Calculated properties

Formula, Space group, Functional, Remark, Gap of the paramagnet by DMFT on the frontier bands [eV], Lasting local moment by DMFT on the frontier bands [μB]
ZrVO4, P2/c, "r2SCAN+DMFT on the frontier bands at 600 K, paramagnetic", -, 2.02, 1
zircon-type HoCrO4, -, "r2SCAN+DMFT on the frontier bands at 600 K, paramagnetic", 4f levels left out; 4f moments left out, 2.48, 1
Ge2VO6, #15, "r2SCAN+DMFT on the frontier bands at 600 K, paramagnetic", -, 2.83, 1
Ge2MoO6, #15, "r2SCAN+DMFT on the frontier bands at 600 K, paramagnetic", -, 2.67, 2